Computed values

Formula & Case & Functional & Remark & Result \\
\hline
As–Bi pair (neutral atoms, isolated) & lowest electronic state found, positive if the Bi end is positive & scalar-relativistic r2SCAN & - & dipole moment (1.4 Å apart) 0.36 D; dipole moment (1.5 Å apart) 0.46 D; dipole moment (1.6 Å apart) 0.59 D; dipole moment (1.8 Å apart) 0.90 D; dipole moment (2 Å apart) 1.19 D; dipole moment (2.2 Å apart) 1.42 D \\
Se–Pb pair (neutral atoms, isolated) & lowest electronic state found, positive if the Pb end is positive & scalar-relativistic r2SCAN & - & dipole moment (0.8 Å apart) -2.27 D; dipole moment (0.9 Å apart) -1.49 D; dipole moment (1 Å apart) -1.15 D; dipole moment (1.1 Å apart) -0.97 D; dipole moment (1.2 Å apart) -0.89 D; dipole moment (1.3 Å apart) -0.81 D \\
gaseous MoCp(NH2)2 & name: diamido(cyclopentadienyl)molybdenum & ωB97M-V without VV10//ωB97X-D3(BJ) & a ground state's spin is unsure & dipole moment 1.42 D \\
gaseous Nb(HCOO)I4 & - & ωB97X-D3(BJ) & - & dipole moment 0.43 D \\
gaseous VCp2 & - & PBE0-D3(BJ) & - & dipole moment 0.00 D; HOMO energy -5.40 eV; computed HOMO-LUMO gap 4.85 eV; zero-point energy 442.9 kJ/mol; standard entropy at 298 K 387 J/(mol K); harmonic wavenumber of the strongest infrared band 800 cm-1 \\
gaseous Hf(OMe)3(OtBu) & - & PBE0-D3(BJ) & - & dipole moment 0.26 D; HOMO energy -7.46 eV; computed HOMO-LUMO gap 7.15 eV; zero-point energy 653.6 kJ/mol; standard entropy at 298 K 614 J/(mol K); harmonic wavenumber of the strongest infrared band 1230 cm-1 \\
Na–Zr pair (neutral atoms, isolated) & lowest electronic state found, positive if the Zr end is positive & scalar-relativistic r2SCAN & - & dipole moment (0.2 Å apart) -1.61 D; dipole moment (0.25 Å apart) -1.71 D; dipole moment (0.3 Å apart) 3.28 D; dipole moment (0.35 Å apart) 3.91 D; dipole moment (0.4 Å apart) 4.80 D; dipole moment (0.45 Å apart) 5.26 D \\
N–Co pair (neutral atoms, isolated) & lowest electronic state found, positive if the Co end is positive & scalar-relativistic r2SCAN & - & dipole moment (0.4 Å apart) -1.80 D; dipole moment (0.45 Å apart) -0.63 D; dipole moment (0.5 Å apart) -0.50 D; dipole moment (0.6 Å apart) -1.73 D; dipole moment (0.7 Å apart) -1.99 D; dipole moment (0.8 Å apart) -1.89 D \\
gaseous [AlH2(SMe)]2 & - & PBE0-D3(BJ) & - & dipole moment 0.01 D; HOMO energy -7.75 eV; computed HOMO-LUMO gap 7.02 eV; zero-point energy 283.9 kJ/mol; standard entropy at 298 K 429 J/(mol K); harmonic wavenumber of the strongest infrared band 696 cm-1 \\
gaseous Ru(Si(OH)3)2(chd)(CO)2 & chd: 1,3-cyclohexadiene & ωB97X-D3(BJ) & - & dipole moment 2.73 D \\
Zn–I pair (neutral atoms, isolated) & lowest electronic state found, positive if the I end is positive & scalar-relativistic r2SCAN & - & dipole moment (0.7 Å apart) 0.64 D; dipole moment (0.8 Å apart) 0.36 D; dipole moment (0.9 Å apart) 0.69 D; dipole moment (1 Å apart) 1.33 D; dipole moment (1.1 Å apart) 1.56 D; dipole moment (1.2 Å apart) 1.50 D \\
gaseous C6H6 & name: benzene & ωB97M-V without VV10//ωB97X-D3(BJ) & - & dipole moment 0.00 D; mean static electronic polarizability 10.2 Å³ \\
gaseous SnH2I & name: dihydridoiodotin & ωB97M-V without VV10//ωB97X-D3(BJ) & - & dipole moment 1.81 D \\
Lu–Tl pair (neutral atoms, isolated) & lowest electronic state found, positive if the Tl end is positive & scalar-relativistic r2SCAN & - & dipole moment (1.6 Å apart) -0.78 D; dipole moment (1.8 Å apart) -0.75 D; dipole moment (2 Å apart) -0.81 D; dipole moment (2.2 Å apart) -1.09 D; dipole moment (2.4 Å apart) -1.41 D; dipole moment (2.6 Å apart) -1.65 D \\
gaseous PH3 & - & PBE0-D3(BJ) & - & dipole moment 0.63 D; HOMO energy -7.89 eV; computed HOMO-LUMO gap 7.65 eV; zero-point energy 62.8 kJ/mol; standard entropy at 298 K 210 J/(mol K) \\
gaseous NbBr4 & - & ωB97X-D3(BJ) & - & dipole moment 0.00 D \\
gaseous Ga(C9H21Sb)(tBu)3 (C9H21Sb has SMILES C[CH](C)[Sb]([CH](C)C)[CH](C)C) & from the crystal with space group P21/c, 4 formula units per primitive cell & rev-vdW-DF2 & - & dipole moment 4.44 D; mean Ga-C bond length 2.059 Å; mean Ga-Sb bond length 2.962 Å \\
gaseous OAc & name: the neutral radical of the acetato ligand & ωB97M-V without VV10//ωB97X-D3(BJ) & - & dipole moment 3.38 D \\
gaseous NbH4 & name: niobium tetrahydride & ωB97M-V without VV10//ωB97X-D3(BJ) & - & dipole moment 0.00 D \\
gaseous Se(NH2)2 & - & PBE0-D3(BJ) & - & dipole moment 2.66 D; HOMO energy -6.43 eV; computed HOMO-LUMO gap 5.91 eV; zero-point energy 139.1 kJ/mol; standard entropy at 298 K 284 J/(mol K); harmonic wavenumber of the strongest infrared band 524 cm-1 \\
gaseous AsS & name: arsenic monosulfide & ωB97M-V without VV10//ωB97X-D3(BJ) & - & dipole moment 1.42 D \\
gaseous NbEtCl4 & name: tetrachloro(ethyl)niobium & ωB97M-V without VV10//ωB97X-D3(BJ) & - & dipole moment 1.92 D \\
an isolated pair of neutral Mg and Al atoms & lowest electronic state found, positive if the Al end is positive & scalar-relativistic r2SCAN & - & dipole moment (2.4 Å apart) -1.38 D; dipole moment (2.6 Å apart) -1.42 D \\
Cd–Os pair (neutral atoms, isolated) & lowest electronic state found, positive if the Os end is positive & scalar-relativistic r2SCAN & - & dipole moment (0.4 Å apart) -0.02 D; dipole moment (0.45 Å apart) 1.62 D; dipole moment (0.5 Å apart) 1.14 D; dipole moment (0.6 Å apart) 1.16 D; dipole moment (0.7 Å apart) 2.83 D; dipole moment (0.8 Å apart) 1.38 D \\
gaseous Pd(hfac) & name: (hexafluoroacetylacetonato)palladium & ωB97M-V without VV10//ωB97X-D3(BJ) & - & dipole moment 3.37 D \\
gaseous Zr(NHSi(NH2)3)(N(CH3)2)3 & - & ωB97X-D3(BJ) & - & dipole moment 2.68 D \\
gaseous Ru(thd)2(CO)2 & thd: 2,2,6,6-tetramethyl-3,5-heptanedionato & PBE0-D3(BJ) & - & dipole moment 3.28 D; HOMO energy -6.27 eV; computed HOMO-LUMO gap 5.05 eV; zero-point energy 1535.0 kJ/mol; standard entropy at 298 K 885 J/(mol K); harmonic wavenumber of the strongest infrared band 2149 cm-1 \\
gaseous BH2I & - & PBE0-D3(BJ) & - & dipole moment 0.41 D; HOMO energy -7.59 eV; computed HOMO-LUMO gap 5.37 eV; zero-point energy 52.8 kJ/mol; standard entropy at 298 K 254 J/(mol K); harmonic wavenumber of the strongest infrared band 1163 cm-1 \\
gaseous Mo(OMe)6 & - & PBE0-D3(BJ) & - & dipole moment 0.18 D; HOMO energy -7.44 eV; computed HOMO-LUMO gap 5.15 eV; zero-point energy 663.2 kJ/mol; standard entropy at 298 K 598 J/(mol K); harmonic wavenumber of the strongest infrared band 582 cm-1 \\
Si–Cu pair (neutral atoms, isolated) & lowest electronic state found, positive if the Cu end is positive & scalar-relativistic r2SCAN & - & dipole moment (0.2 Å apart) 0.34 D; dipole moment (0.25 Å apart) -4.95 D; dipole moment (0.3 Å apart) -4.47 D; dipole moment (0.35 Å apart) -1.15 D; dipole moment (0.4 Å apart) 0.50 D; dipole moment (0.45 Å apart) 1.95 D \\
gaseous V(SiH3)Cl3 & name: trichloro(silyl)vanadium & ωB97M-V without VV10//ωB97X-D3(BJ) & - & dipole moment 0.87 D \\
gaseous Rh(SiH3)2Cl(CO) & - & ωB97X-D3(BJ) & - & dipole moment 2.61 D \\